{"compound": "Sn2Ge2SSe3", "space_group": "R3m", "system": "+1.5% uniaxial strain along [11-20], other dimensions held", "method": "hybrid DFT (HSE06)", "theoretical direct gap Eg,dir [eV]": 0.523, "elastic strain energy [meV atom⁻¹]": 1.518, "uniaxial stress (tension positive) [GPa]": 1.269}